Simulation summary

Crystal	System	Theory	Remark	Result
GaN	H at an interstitial site complexed with a Ga-site vacancy, charge +1, spin 3/2, about Cs symmetry, nucleus: N with 3 Ga at 1.94 to 1.95 Å, with the most spin, mean of 3 alike	r2SCAN on HSE06 geometries	a state with opposed spins is lower; the ground state is unsure; in a test radical the isotropic part was over 25% off the all-electron value	a_iso(¹⁴N) 19.1 MHz; b(¹⁴N) in A∥ = a + 2b 12.5 MHz
Ir_6 cluster adsorbed on Cu(100)	lowest-lying isomer found, unreacted with the support	DFT-PBEsol	the same calculation in r2SCAN+rVV10 missed its lab check; a larger cell may hold a lower, longer shape; rests on an intact structure that is metastable against reacting with the surface	fragmentation energy into adsorbed clusters of 3 and 3 atoms 2.56 eV
shorted thin-film capacitor of wurtzite-structured AlN(0001) with N-terminated NbN(111) as top and bottom electrodes	8-cation-layer monodomain film, abrupt interfaces, NaCl-type NbN strained to match	r2SCAN+rVV10	this method missed its lab check; an electrode reconstructed; includes any change in the interface's bonding	n-type SBH difference between polarization states (away from minus toward the electrode) 1.01 eV; thick-film-scaled ΔΦB for electrons (P away from electrode − P toward electrode) 1.05 eV; eff. screening length 0.034 Å
a 3-atom Ta cluster on Ru(0001), with a full layer of H in fcc hollows	lowest form found, including any reaction with the surface	r2SCAN+rVV10	it reacts with the surface, and a lower structure may well be missing	shortest Ta-Ta bond length in the cluster 2.72 Å; shortest bond length to surface H 1.94 Å; qB(cluster) 3.96 e; sum of the Hirshfeld spin moments of the cluster atoms 0.0 μ_B; adhesion energy of the cluster to the support, without cluster relaxation energy (positive = attractive) 15.67 eV